DFT results

monoclinic CaAuInGa (space group C2/m, no. 12) / DFT-r2SCAN / ΔE$_f$: -0.6 eV atom⁻¹